First-principles data

We ran GW (G₀W₀@r²SCAN) on substitutional sulfur on the oxygen site (site 4 of 7) in Na2ZrGe2O7 (P-1, No. 2) (1 in every 14 substituted) and found that its calculated largest energy gap near the Fermi level is 5.968 eV and its calculated E_LUMO − E_HOMO is 5.968 eV. We ran DD-RSH-CAM on substitutional silver on the lead site (8-fold site) in orthorhombic lead zirconium oxide (1 in every 8 substituted) and found that its calculated largest energy gap near the Fermi level is 2.965 eV, its calculated E_LUMO − E_HOMO is 1.499 eV, its M_tot per cell is 1 μB and its maximum atom-resolved spin moment is 0.244 μB. When substitutional antimony on the titanium site in a sheet of Hf2TiSe6 (1 in every 4 substituted) is calculated with GGA-PBEsol, the calculated largest energy gap near the Fermi level is 0.257 eV and the calculated E_LUMO − E_HOMO is 0.000 eV. We ran HSE12 on PdTe2O5 (C2/c, No. 15) and found that its calculated largest energy gap near the Fermi level is 3.356 eV and its calculated E_LUMO − E_HOMO is 3.356 eV. When a neutral gold-site vacancy in LiLa2AuO2Se2 (P-4m2, No. 115) (simulation box of 32 atoms) is calculated with HSE06, the calculated largest energy gap near the Fermi level is 2.332 eV and the calculated E_LUMO − E_HOMO is 0.000 eV. When Si substituting for C in Sc2CF2 (P-3m1) (8.33% Si) is calculated with HISS, the calculated largest energy gap near the Fermi level is 1.625 eV and the calculated E_LUMO − E_HOMO is 1.625 eV. When Mg2ZrO4 (C2/m, No. 12) is calculated with r²SCAN, the calculated largest energy gap near the Fermi level is 4.479 eV and the calculated E_LUMO − E_HOMO is 4.479 eV. We ran HSE06 on substitutional chromium on the tellurium site (site 5 of 5) in Ga7Te10 (R32, No. 155) (1 in every 20 substituted) and found that its calculated largest energy gap near the Fermi level is 0.760 eV, its calculated E_LUMO − E_HOMO is 0.760 eV, its M_tot per cell is 4 μB and its maximum atom-resolved spin moment is 4.159 μB.